{"compound": "La3AlO6", "space_group": "Cmc21", "system": "(110) surface", "method": "DFT (r2SCAN)", "remark": "on (110), with the saddle 1.09 eV below the gas", "Ea(H2O(g) dissociative adsorption, this run's XC functional) [eV]": 0.00}
{"compound": "monoclinic Cs3P2(11-1) slab", "space_group": "C2/c, monoclinic", "method": "r2SCAN+rVV10", "remark": "on (11−1), with the saddle 0.64 eV below the gas", "Ea(H2O(g) dissociative adsorption, this run's XC functional) [eV]": 0.00}
{"compound": "monoclinic GaZnLuO4(100) slab", "space_group": "C2/m, monoclinic", "method": "DFT (r2SCAN)", "remark": "on (100), with the saddle 0.14 eV below the gas", "Ea(H2O(g) dissociative adsorption, this run's XC functional) [eV]": 0.00}